- fcc Rh Σ3(112)[1$\bar{1}$0] symmetric tilt GB with Al solute, occupying Rh lattice sites, 5.65 solutes per nm²: r2SCAN + Landauer transport (remark: this method missed its lab check on pure metals' clean boundaries; may not be converged) impurity-induced excess boundary resistance (resistance × area) 0.218 fΩ m², area-normalized resistance 0.585 fΩ m², average reflection probability R 57.5 %, Landauer conductance per unit area 0.9830 ×10¹⁵ S/m²
- Ag at the Σ5 (210)[001] symmetric tilt grain boundary in fcc Cu, occupying Cu lattice sites, 1.17 solutes per nm²: LAK + Landauer transport (remark: the same calculation in r2SCAN missed its lab check on pure metals' clean boundaries) impurity-induced excess boundary resistance (resistance × area) 0.016 fΩ m², area-normalized resistance 0.162 fΩ m², average reflection probability R 15.7 %, Landauer conductance per unit area 0.9728 ×10¹⁵ S/m²
- Σ3 (112)[1$\bar{1}$0] symmetric tilt grain boundary of CsCl-structured NiAl with substitutional Sn on Ni sites, areal solute density 2.49 atoms/nm²: LAK + Landauer transport (remark: the same calculation in r2SCAN missed its lab check on pure metals' clean boundaries; the solute changed the boundary's structure; may not be converged) impurity-induced excess boundary resistance (resistance × area) 0.143 fΩ m², area-normalized resistance 0.449 fΩ m², average reflection probability R 31.9 %, Landauer conductance per unit area 0.7117 ×10¹⁵ S/m²
- Mg substituting for Al at the Σ3 (112)[1-10] symmetric tilt grain boundary in CsCl-type RuAl, 1.15 solute atoms per nm²: r2SCAN + Landauer transport (remark: this method missed its lab check on pure metals' clean boundaries; may not be converged) impurity-induced excess boundary resistance (resistance × area) 0.022 fΩ m², area-normalized resistance 0.677 fΩ m², average reflection probability R 48.0 %, Landauer conductance per unit area 0.7086 ×10¹⁵ S/m²
- O interstitial at the asymmetric 86° (8 $\bar{9}$ 1 5)/(4 $\bar{3}$ $\bar{1}$ $\bar{1}$5) grain boundary in hcp Ru, position 105 in the MLIP stability order of 143 sites (most stable = 1), coverage of 0.97 solute atoms per nm²: PBEsol + Landauer transport (remark: the same calculation in r2SCAN missed its lab check on pure metals' clean boundaries) impurity-induced excess boundary resistance (resistance × area) 0.047 fΩ m², area-normalized resistance 0.863 fΩ m², average electron reflection coefficient, incident from the (8 $\bar{9}$ 1 5) grain 55.6 %, average electron reflection coefficient, incident from the (4 $\bar{3}$ $\bar{1}$ $\bar{1}$5) grain 61.3 %, Landauer conductance per unit area 0.6777 ×10¹⁵ S/m²
- N in bcc Mo (at the Σ3 (110) twist GB), interstitial, 1.19 solute atoms/nm²: LAK + Landauer transport (remark: the same calculation in r2SCAN missed its lab check on pure metals' clean boundaries; may not be converged) impurity-induced excess boundary resistance (resistance × area) 0.075 fΩ m², area-normalized resistance 0.867 fΩ m², average reflection probability R 49.1 %, Landauer conductance per unit area 0.5661 ×10¹⁵ S/m²
- Cl at the Σ3 (112)[1-10] symmetric tilt grain boundary in fcc Ir, substituting for Ir, 2.76 solute atoms per nm²: r2SCAN + Landauer transport (remark: this method missed its lab check on pure metals' clean boundaries; may not be converged) impurity-induced excess boundary resistance (resistance × area) 0.126 fΩ m², area-normalized resistance 0.700 fΩ m², average reflection probability R 58.4 %, Landauer conductance per unit area 0.8330 ×10¹⁵ S/m²
- substitutional Zn on the Si site at the (112)[1$\bar{1}$0] symmetric tilt grain boundary of C11b MoSi$_{2}$, areal solute density 2.44 atoms/nm²: r2SCAN + Landauer transport (remark: this method missed its lab check on pure metals' clean boundaries; may not be converged; sensitive to the cell, as the crystal has few channels) impurity-induced excess boundary resistance (resistance × area) 31.9 fΩ m², area-normalized resistance 46.8 fΩ m², average reflection probability R 85.9 %, Landauer conductance per unit area 0.01835 ×10¹⁵ S/m²
- substitutional Cl (Si site) at the (110) twin boundary of NiSi in the MnP structure, areal solute density 1.47 atoms/nm²: PBEsol + Landauer transport (remark: the same calculation in r2SCAN missed its lab check on pure metals' clean boundaries) impurity-induced excess boundary resistance (resistance × area) 0.41 fΩ m², area-normalized resistance 1.55 fΩ m², average reflection probability R 49.0 %, Landauer conductance per unit area 0.3149 ×10¹⁵ S/m²
- interstitially O-doped (011) twin boundary of C54-TiSi$_{2}$, areal solute density 3.53 atoms/nm², lattice parameters ordered a < b < c: r2SCAN + Landauer transport (remark: this method missed its lab check on pure metals' clean boundaries) impurity-induced excess boundary resistance (resistance × area) 0.842 fΩ m², area-normalized resistance 1.67 fΩ m², average reflection probability R 50.5 %, Landauer conductance per unit area 0.3031 ×10¹⁵ S/m²
- Co substituting for Cu at the (101)[010] symmetric tilt grain boundary in θ-CuAl2, 4.34 solute atoms per nm²: PBEsol + Landauer transport (remark: the same calculation in r2SCAN missed its lab check on pure metals' clean boundaries; a lower structure of the clean boundary exists; may not be converged) impurity-induced excess boundary resistance (resistance × area) 0.273 fΩ m², area-normalized resistance 0.910 fΩ m², average reflection probability R 47.9 %, Landauer conductance per unit area 0.5267 ×10¹⁵ S/m²
- chlorine on the Al sublattice at the Σ5 (210)[001] symmetric tilt grain boundary in L1₂-ordered Al$_{3}$Sc, areal solute density 0.89 atoms/nm²: PBEsol + Landauer transport (remark: the same calculation in r2SCAN missed its lab check on pure metals' clean boundaries) impurity-induced excess boundary resistance (resistance × area) 0.19 fΩ m², area-normalized resistance 1.67 fΩ m², average reflection probability R 49.1 %, Landauer conductance per unit area 0.2945 ×10¹⁵ S/m²
- O at the Σ3 (111)[1$\bar{1}$0] symmetric tilt grain boundary in bcc W, interstitial, 2.87 solute atoms/nm²: r2SCAN + Landauer transport (remark: this method missed its lab check on pure metals' clean boundaries; the functionals differ widely on the added resistance; may not be converged) impurity-induced excess boundary resistance (resistance × area) -0.19 fΩ m², area-normalized resistance 1.28 fΩ m², average reflection probability R 51.9 %, Landauer conductance per unit area 0.4064 ×10¹⁵ S/m²
- S substituting for Si at the Σ9 (221)[1-10] symmetric tilt grain boundary in fluorite CoSi2, areal solute density 0.79 atoms/nm²: r2SCAN + Landauer transport (remark: this method missed its lab check on pure metals' clean boundaries; may not be converged) impurity-induced excess boundary resistance (resistance × area) -0.070 fΩ m², area-normalized resistance 1.91 fΩ m², average reflection probability R 60.8 %, Landauer conductance per unit area 0.3187 ×10¹⁵ S/m²